| Crystal | Symmetry | Case | Functional | Remark | Result | measured |
|---|---|---|---|---|---|---|
| Rb2MgI2Cl2 | I4/mmm, No. 139 | - | DFT (r2SCAN) | - | direction-averaged optical dielectric constant 2.653; n_∞ (orientational average) 1.629; n_e − n_o -0.102 | - |
| Y2Ge2O7 | P21/m, No. 11 | - | DFT (PBEsol) | - | direction-averaged optical dielectric constant 3.667; n_∞ (orientational average) 1.915 | Y2Ge2O7 (P41212): refractive index 1.84 |
| Rb2Na2TiTe4 | C222, No. 21 | - | DFT (r2SCAN) | - | direction-averaged optical dielectric constant 4.101; n_∞ (orientational average) 2.025 | - |
| HfSn2S5Se | Cm, No. 8 | - | DFT (r2SCAN) | doubtful | direction-averaged optical dielectric constant 7.444; n_∞ (orientational average) 2.728 | - |
| Li2GaRhO4 | P2/m, No. 10 | on the lattice of Li2InRhO4 | DFT (PBEsol) | - | direction-averaged optical dielectric constant 5.365; n_∞ (orientational average) 2.316 | - |
| La2HfZrO7 | Cm, No. 8 | - | DFT (r2SCAN) | - | direction-averaged optical dielectric constant 3.547; n_∞ (orientational average) 1.883 | - |
| LaYIn2S6 | Pmn21, No. 31 | - | DFT (r2SCAN) | - | direction-averaged optical dielectric constant 7.307; n_∞ (orientational average) 2.703 | - |
| Sr4GeS5 | I4, No. 79 | at 2 GPa | DFT (r2SCAN) | - | direction-averaged optical dielectric constant 5.263; n_∞ (orientational average) 2.294; n_e − n_o -0.081 | - |
| YSc2In2N5 | Cm, No. 8 | - | DFT (PBEsol) | - | direction-averaged optical dielectric constant 9.595; n_∞ (orientational average) 3.098 | - |
| BaSrScSbO6 | F-43m, No. 216 | - | r²SCAN+D3(BJ) | - | direction-averaged optical dielectric constant 4.032; n_∞ (orientational average) 2.008; n_e − n_o 0.000 | - |
| Li2Tl2STeSe2 | P1 | - | DFT (PBEsol) | doubtful | direction-averaged optical dielectric constant 8.746; n_∞ (orientational average) 2.957 | - |
| Fr2Li2Hg2TeSe3 | C2, No. 5 | - | DFT (r2SCAN) | doubtful | direction-averaged optical dielectric constant 6.050; n_∞ (orientational average) 2.460 | - |
| Pb3SnTi2O9 | P4mm, No. 99 | - | DFT (PBEsol) | doubtful: it relaxed to a cell whose proportions differ from the given one's by over 8% | direction-averaged optical dielectric constant 6.797; n_∞ (orientational average) 2.607; n_e − n_o -0.105 | - |
| brownmillerite Sr2In2O5 | Ima2 | +2% uniaxial strain along [001] | DFT (PBEsol) | doubtful | direction-averaged optical dielectric constant 4.335; n_∞ (orientational average) 2.082 | - |
| MgNb2S6 | C2/m, No. 12 | - | DFT (PBEsol) | doubtful | direction-averaged optical dielectric constant 7.948; n_∞ (orientational average) 2.819 | - |
| RbAgCdTe2 | I-4m2, No. 119 | - | DFT (PBEsol) | doubtful | direction-averaged optical dielectric constant 7.697; n_∞ (orientational average) 2.774 | - |
| ScInS3 | R3c | on the lattice of ScBiS3 | r²SCAN+D3(BJ)-ATM | - | direction-averaged optical dielectric constant 7.823; n_∞ (orientational average) 2.797 | - |
| Li2AlInSeS3 | P1, No. 1 | - | DFT (r2SCAN) | - | direction-averaged optical dielectric constant 4.500; n_∞ (orientational average) 2.121 | - |
| K3SbSe3 | R3m, No. 160 | - | AM05 | - | direction-averaged optical dielectric constant 4.523; n_∞ (orientational average) 2.127; n_e − n_o -0.280 | - |
| CaThF6 | Fm-3m, No. 225 | - | r²SCAN+D3(BJ) | - | direction-averaged optical dielectric constant 1.851; n_∞ (orientational average) 1.360; n_e − n_o 0.000 | - |
| Sr2InBiO6 | C2/m | - | HLE16 | doubtful | direction-averaged optical dielectric constant 4.730; n_∞ (orientational average) 2.175 | - |
| SrMg2Hf2O7 | I4/mmm, No. 139 | - | AK13 | - | direction-averaged optical dielectric constant 3.594; n_∞ (orientational average) 1.896; n_e − n_o -0.050 | - |
| In4SiGe3O14 | R-3m, No. 166 | - | DFT (PBEsol) | - | direction-averaged optical dielectric constant 4.702; n_∞ (orientational average) 2.168; n_e − n_o 0.022 | - |
| CsAgAu2Se2 | C2/m, No. 12 | - | HLE16 | - | direction-averaged optical dielectric constant 3.732; n_∞ (orientational average) 1.932 | - |
| Sc2InAl2N5 | C2/m, No. 12 | +1% biaxial strain in the (001) plane | r²SCAN+D3(BJ)-ATM | - | direction-averaged optical dielectric constant 7.080; n_∞ (orientational average) 2.661 | - |
| Ba2H2BrCl3 | Pm, No. 6 | - | DFT (PBEsol) | - | direction-averaged optical dielectric constant 3.240; n_∞ (orientational average) 1.800 | - |
| MgZnCdHgSe4 | I-4, No. 82 | - | DFT (PBEsol) | doubtful | direction-averaged optical dielectric constant 7.905; n_∞ (orientational average) 2.812 | - |
| Na2La2SeS3 | Cm, No. 8 | - | DFT (PBEsol) | - | direction-averaged optical dielectric constant 5.546; n_∞ (orientational average) 2.355 | - |
| GeHfO3 | R3m, No. 160 | - | DFT (PBEsol) | - | direction-averaged optical dielectric constant 4.928; lattice thermal conductivity at 300 K, averaged over x, y and z 7.968 W/(m K); phonon thermal conductivity κ_ph in the plane normal to c at 300 K 8.707 W/(m K); c-axis component of the lattice thermal conductivity tensor at 300 K 6.490 W/(m K); average κ_L at 300 K (isotopically pure) 8.046 W/(m K); n_∞ (orientational average) 2.220 | - |
| BiTaO4 | C2/c | - | DFT (r2SCAN) | - | direction-averaged optical dielectric constant 5.732; n_∞ (orientational average) 2.394 | - |
| LiRhS2 | P-3m1, No. 164 | - | DFT (PBEsol) | doubtful | direction-averaged optical dielectric constant 14.65; n_∞ (orientational average) 3.828 | - |
| Ga3AlPAs3 | Pmm2, No. 25 | -1.5% biaxial strain in the (001) plane | DFT (PBEsol) | doubtful | direction-averaged optical dielectric constant 11.70; n_∞ (orientational average) 3.421 | - |